r²SCAN run on zinc-blende GeSi, Co_{Ge}, modeled as ordered, charge state q = -1 (remark: rough, as its electronic state depends on the k-points; rough, as its distortion may be an artifact of one k-point) finished: d(Co–Si) to the closest Si atom = 2.18 Å, Co–Si stretching force constant for the nearest Si atom = 9.8 eV/Å², distance from Co to each of its 2nd to 3rd closest Si neighbors = 2.20 Å, bond-stretching force constant between cobalt and each of its 2nd to 3rd closest silicon atoms = 7.9 eV/Å², d(Co–Si) for the 4th nearest Si atom = 2.21 Å, Co–Si stretching force constant for the 4th nearest Si atom = 9.1 eV/Å²